Simulation summary

With DFT (r2SCAN), we obtain for Au2 Zn3 (No. 63) an unscreened Drude plasma frequency ħω_p of 7.80 eV, a lowest unscreened intraband plasma energy over electric-field directions of 6.63 eV, a negative of the ratio of the real to the imaginary part of the permittivity at 633 nm of 1.0, a solar absorptance of an opaque sample of 23 %, a light transmittance τv of a 10 nm layer of 26 % and a hyperbolic window width of 0.00 eV.
With DFT (r2SCAN), we obtain for Al1 C2 Sb1 Ti4 (No. 187) an unscreened Drude plasma frequency ħω_p of 3.95 eV, a lowest unscreened intraband plasma energy over electric-field directions of 1.87 eV, an energy of the lowest-lying plasmon of 16.83 eV, a negative of the ratio of the real to the imaginary part of the permittivity at 633 nm of 0.11, a solar absorptance of an opaque sample of 44 % and a light transmittance τv of a 10 nm layer of 32 %.
With DFT (r2SCAN), we obtain for Al2 Ca2 Cu15 (No. 166) an unscreened Drude plasma frequency ħω_p of 5.26 eV, a lowest unscreened intraband plasma energy over electric-field directions of 5.06 eV, an energy of the lowest-lying plasmon of 11.89 eV, a negative of the ratio of the real to the imaginary part of the permittivity at 633 nm of 1.2, a solar absorptance of an opaque sample of 22 % and a light transmittance τv of a 10 nm layer of 34 %.
Calculations on Ag1 Se4 Sn1 Te1 (No. 74) with r2SCAN+rVV10 yield an unscreened Drude plasma frequency ħω_p of 2.41 eV, a lowest unscreened intraband plasma energy over electric-field directions of 1.74 eV, an energy of the lowest-lying plasmon of 16.37 eV, a solar absorptance of an opaque sample of 58 %, a light transmittance τv of a 10 nm layer of 26 % and a hyperbolic window width of 0.00 eV.
Calculations on Ga4 Ge2 Y3 (No. 12) with DFT (r2SCAN) yield an unscreened Drude plasma frequency ħω_p of 3.83 eV, a lowest unscreened intraband plasma energy over electric-field directions of 3.64 eV, an energy of the lowest-lying plasmon of 14.74 eV, a solar absorptance of an opaque sample of 48 %, a light transmittance τv of a 10 nm layer of 21 % and a hyperbolic window width of 0.00 eV.
With DFT (r2SCAN), we obtain for Ca2 In1 Zn3 (No. 8) an unscreened Drude plasma frequency ħω_p of 4.24 eV, a lowest unscreened intraband plasma energy over electric-field directions of 3.40 eV, an energy of the lowest-lying plasmon of 11.90 eV, a negative of the ratio of the real to the imaginary part of the permittivity at 633 nm of 0.48, a solar absorptance of an opaque sample of 35 % and a light transmittance τv of a 10 nm layer of 25 %.
With r2SCAN+rVV10, we obtain for In3 Se1 (No. 44) an unscreened Drude plasma frequency ħω_p of 5.50 eV, a lowest unscreened intraband plasma energy over electric-field directions of 4.20 eV, an energy of the lowest-lying plasmon of 12.31 eV, a solar absorptance of an opaque sample of 38 %, a light transmittance τv of a 10 nm layer of 19 % and a hyperbolic window width of 0.00 eV.
With DFT (r2SCAN), we obtain for Nd1 Pt1 Si1 (No. 109) an unscreened Drude plasma frequency ħω_p of 3.60 eV, a lowest unscreened intraband plasma energy over electric-field directions of 3.43 eV, an energy of the lowest-lying plasmon of 14.52 eV, a negative of the ratio of the real to the imaginary part of the permittivity at 633 nm of 0.31, a solar absorptance of an opaque sample of 45 % and a light transmittance τv of a 10 nm layer of 43 %.
Calculations on La1 Ni2 Th1 (No. 11) with DFT (r2SCAN) yield an unscreened Drude plasma frequency ħω_p of 3.85 eV, a lowest unscreened intraband plasma energy over electric-field directions of 3.40 eV, an energy of the lowest-lying plasmon of 12.89 eV, a negative of the ratio of the real to the imaginary part of the permittivity at 633 nm of 0.11, a solar absorptance of an opaque sample of 39 % and a light transmittance τv of a 10 nm layer of 21 %.
Calculations on Ti2Nb6Ru (C2/m) with DFT (r2SCAN) yield an unscreened Drude plasma frequency ħω_p of 4.32 eV, a lowest unscreened intraband plasma energy over electric-field directions of 4.02 eV, an energy of the lowest-lying plasmon of 10.74 eV, a negative of the ratio of the real to the imaginary part of the permittivity at 633 nm of 0.16, a solar absorptance of an opaque sample of 32 % and a light transmittance τv of a 10 nm layer of 16 %.
With DFT (r2SCAN), we obtain for In4 Pd5 Sc1 (No. 123) an unscreened Drude plasma frequency ħω_p of 6.07 eV, a lowest unscreened intraband plasma energy over electric-field directions of 5.15 eV, an energy of the lowest-lying plasmon of 11.60 eV, a negative of the ratio of the real to the imaginary part of the permittivity at 633 nm of 0.41, a solar absorptance of an opaque sample of 35 % and a light transmittance τv of a 10 nm layer of 39 %.
With DFT (r2SCAN), we obtain for Ca1 Ni3 P2 (No. 12) an unscreened Drude plasma frequency ħω_p of 3.11 eV, a lowest unscreened intraband plasma energy over electric-field directions of 2.62 eV, an energy of the lowest-lying plasmon of 17.84 eV, a negative of the ratio of the real to the imaginary part of the permittivity at 633 nm of 0.18, a solar absorptance of an opaque sample of 44 % and a light transmittance τv of a 10 nm layer of 38 %.
Calculations on Cu2 Ga3 Zr2 (No. 63) with DFT (r2SCAN) yield an unscreened Drude plasma frequency ħω_p of 2.84 eV, a lowest unscreened intraband plasma energy over electric-field directions of 2.19 eV, an energy of the lowest-lying plasmon of 15.59 eV, a solar absorptance of an opaque sample of 45 %, a light transmittance τv of a 10 nm layer of 25 % and a hyperbolic window width of 0.00 eV.
With DFT (r2SCAN), we obtain for Ag4 Mg3 Sc2 (No. 164) an unscreened Drude plasma frequency ħω_p of 4.33 eV, a lowest unscreened intraband plasma energy over electric-field directions of 4.16 eV, an energy of the lowest-lying plasmon of 10.90 eV, a negative of the ratio of the real to the imaginary part of the permittivity at 633 nm of 0.73, a solar absorptance of an opaque sample of 35 % and a light transmittance τv of a 10 nm layer of 42 %.
Calculations on Al6 Nb1 Zr1 (No. 123) with DFT (r2SCAN) yield an unscreened Drude plasma frequency ħω_p of 2.97 eV, a lowest unscreened intraband plasma energy over electric-field directions of 2.57 eV, an energy of the lowest-lying plasmon of 16.89 eV, a solar absorptance of an opaque sample of 49 %, a light transmittance τv of a 10 nm layer of 19 % and a hyperbolic window width of 0.00 eV.
With r2SCAN+rVV10, we obtain for Ag2 Ba3 (No. 139) an unscreened Drude plasma frequency ħω_p of 3.37 eV, a lowest unscreened intraband plasma energy over electric-field directions of 3.23 eV, an energy of the lowest-lying plasmon of 6.84 eV, a negative of the ratio of the real to the imaginary part of the permittivity at 633 nm of 0.15, a solar absorptance of an opaque sample of 48 % and a light transmittance τv of a 10 nm layer of 51 %.
Calculations on Au1 Ir1 La2 Mg4 (No. 38) with DFT (r2SCAN) yield an unscreened Drude plasma frequency ħω_p of 2.91 eV, a lowest unscreened intraband plasma energy over electric-field directions of 1.93 eV, an energy of the lowest-lying plasmon of 11.42 eV, a negative of the ratio of the real to the imaginary part of the permittivity at 633 nm of 0.13, a solar absorptance of an opaque sample of 41 % and a light transmittance τv of a 10 nm layer of 25 %.
With DFT (r2SCAN), we obtain for Rh1 Sc1 Si1 (No. 62) an unscreened Drude plasma frequency ħω_p of 2.67 eV, a lowest unscreened intraband plasma energy over electric-field directions of 2.15 eV, an energy of the lowest-lying plasmon of 18.20 eV, a solar absorptance of an opaque sample of 50 %, a light transmittance τv of a 10 nm layer of 24 % and a hyperbolic window width of 0.00 eV.
Calculations on Au5 Hf3 (No. 123) with DFT (r2SCAN) yield an unscreened Drude plasma frequency ħω_p of 2.84 eV, a lowest unscreened intraband plasma energy over electric-field directions of 1.77 eV, an energy of the lowest-lying plasmon of 11.33 eV, a solar absorptance of an opaque sample of 49 %, a light transmittance τv of a 10 nm layer of 27 % and a hyperbolic window width of 0.00 eV.
With DFT (r2SCAN), we obtain for SrPd4Zn2Al (R-3m) an unscreened Drude plasma frequency ħω_p of 5.49 eV, a lowest unscreened intraband plasma energy over electric-field directions of 3.98 eV, an energy of the lowest-lying plasmon of 10.76 eV, a negative of the ratio of the real to the imaginary part of the permittivity at 633 nm of 0.69, a solar absorptance of an opaque sample of 32 % and a light transmittance τv of a 10 nm layer of 40 %.
With DFT (r2SCAN), we obtain for Ga6 Y1 (No. 125) an unscreened Drude plasma frequency ħω_p of 4.58 eV, a lowest unscreened intraband plasma energy over electric-field directions of 2.95 eV, an energy of the lowest-lying plasmon of 14.09 eV, a negative of the ratio of the real to the imaginary part of the permittivity at 633 nm of 0.04, a solar absorptance of an opaque sample of 35 % and a light transmittance τv of a 10 nm layer of 12 %.
Calculations on SrPd4Ag (F-43m) with DFT (r2SCAN) yield an unscreened Drude plasma frequency ħω_p of 4.25 eV, an energy of the lowest-lying plasmon of 8.99 eV, a negative of the ratio of the real to the imaginary part of the permittivity at 633 nm of 0.40, a solar absorptance of an opaque sample of 37 %, a light transmittance τv of a 10 nm layer of 32 % and a mean ε2 over 800–2500 nm (interband only, no Drude term) of 40.
Calculations on Cu5 Ga7 La1 (No. 44) with DFT (r2SCAN) yield an unscreened Drude plasma frequency ħω_p of 4.99 eV, a lowest unscreened intraband plasma energy over electric-field directions of 4.82 eV, an energy of the lowest-lying plasmon of 14.37 eV, a negative of the ratio of the real to the imaginary part of the permittivity at 633 nm of 0.30, a solar absorptance of an opaque sample of 31 % and a light transmittance τv of a 10 nm layer of 13 %.
Calculations on La6 N1 O1 Sn2 (No. 225) with r2SCAN+rVV10 yield an unscreened Drude plasma frequency ħω_p of 4.30 eV, an energy of the lowest-lying plasmon of 7.15 eV, a solar absorptance of an opaque sample of 48 %, a light transmittance τv of a 10 nm layer of 32 % and a mean ε2 over 800–2500 nm (interband only, no Drude term) of 18.
With DFT (r2SCAN), we obtain for Ge8 Ru1 Y4 (No. 25) an unscreened Drude plasma frequency ħω_p of 3.63 eV, a lowest unscreened intraband plasma energy over electric-field directions of 1.68 eV, an energy of the lowest-lying plasmon of 16.05 eV, a negative of the ratio of the real to the imaginary part of the permittivity at 633 nm of 0.03, a solar absorptance of an opaque sample of 43 % and a light transmittance τv of a 10 nm layer of 32 %.
With DFT (r2SCAN), we obtain for NaCl-type YS an unscreened Drude plasma frequency ħω_p of 6.89 eV, an energy of the lowest-lying plasmon of 3.06 eV, a width of the transparent window on the high-energy side of the plasmon of 0.00 eV, a negative of the ratio of the real to the imaginary part of the permittivity at 633 nm of 4.7, a solar absorptance of an opaque sample of 20 % and a light transmittance τv of a 10 nm layer of 78 %.
With DFT (r2SCAN), we obtain for La1 Sc2 Zn6 (No. 191) an unscreened Drude plasma frequency ħω_p of 4.07 eV, a lowest unscreened intraband plasma energy over electric-field directions of 3.29 eV, an energy of the lowest-lying plasmon of 12.99 eV, a negative of the ratio of the real to the imaginary part of the permittivity at 633 nm of 0.48, a solar absorptance of an opaque sample of 38 % and a light transmittance τv of a 10 nm layer of 33 %.
Calculations on Ca1 Se5 Y4 (No. 166) with DFT (r2SCAN) yield an unscreened Drude plasma frequency ħω_p of 3.78 eV, a lowest unscreened intraband plasma energy over electric-field directions of 1.86 eV, an energy of the lowest-lying plasmon of 2.44 eV, a width of the transparent window on the high-energy side of the plasmon of 0.00 eV, a negative of the ratio of the real to the imaginary part of the permittivity at 633 nm of 2.1 and a solar absorptance of an opaque sample of 38 %.
With DFT (r2SCAN), we obtain for Co1 In1 Ru1 Sc1 (No. 216) an unscreened Drude plasma frequency ħω_p of 2.79 eV, an energy of the lowest-lying plasmon of 13.53 eV, a solar absorptance of an opaque sample of 44 %, a light transmittance τv of a 10 nm layer of 28 % and a mean ε2 over 800–2500 nm (interband only, no Drude term) of 42.
Calculations on Mg4RhSn2 (Cmmm) with DFT (r2SCAN) yield an unscreened Drude plasma frequency ħω_p of 4.65 eV, a lowest unscreened intraband plasma energy over electric-field directions of 3.52 eV, an energy of the lowest-lying plasmon of 13.70 eV, a negative of the ratio of the real to the imaginary part of the permittivity at 633 nm of 0.05, a solar absorptance of an opaque sample of 44 % and a light transmittance τv of a 10 nm layer of 27 %.
Calculations on Au4 Sb1 Sn1 (No. 12) with DFT (r2SCAN) yield an unscreened Drude plasma frequency ħω_p of 7.82 eV, a lowest unscreened intraband plasma energy over electric-field directions of 7.16 eV, an energy of the lowest-lying plasmon of 10.22 eV, a negative of the ratio of the real to the imaginary part of the permittivity at 633 nm of 1.2, a solar absorptance of an opaque sample of 19 % and a light transmittance τv of a 10 nm layer of 20 %.
Calculations on La2Pd4AgSn3 (P-4m2) with DFT (r2SCAN) yield an unscreened Drude plasma frequency ħω_p of 4.09 eV, a lowest unscreened intraband plasma energy over electric-field directions of 3.24 eV, an energy of the lowest-lying plasmon of 11.08 eV, a negative of the ratio of the real to the imaginary part of the permittivity at 633 nm of 0.26, a solar absorptance of an opaque sample of 42 % and a light transmittance τv of a 10 nm layer of 39 %.